DFT results

| Formula | Space group | Case | Method | Remark | Result |
|---|---|---|---|---|---|
| Cd3S2Te | C2/m, no. 12 | - | HSE06 | - | calculated band gap 0.0 eV |
| ordered W0.5Mo0.5SSe | Cm, no. 8 | two-dimensional (2D) nanosheet, layer number N = 1 | PBE+D3(BJ) | - | ionization energy 5.4 eV |
| LaNiSi | I41md | - | PET-OMat-S (machine-learned potential) | - | volume 20 Å³/atom |
| Co-Cu-Ti compound CoCu2Ti | P4mm, no. 99 | (110) facet, 6.4 Å thick film | MACE-MPA-0 (machine-learned potential) | - | surface energy 1.6 J/m2 |
| zinc blende Si0.5Sn0.5 | - | (110) facet, 4.3 Å layer with hydrogen surface passivation | LDA | doubtful: the pseudopotential, basis or grid may have caused an error | surface energy relative to the bulk and H2 molecules 0.125 J/m² |
| Al2In4As3Sb3 | P1, no. 1 | neutral Sb_Al (next to 3 As and 1 Sb), 24-atom host supercell, chemical potentials taken from the elemental phases | SevenNet-l3i5 (machine-learned potential) | - | defect formation energy 1.4 eV |
| PbCd5Se2S3Te | Cm | - | PBEsol | - | energy of mixing from PbCd5Se5Te and PbCd5S5Te in the Cm structure 11.95 meV/atom |
| Ta3Ge5Si | C2, no. 5 | (001) facet, 13.4 Å thick film | PBEsol | - | work function 4.4 eV |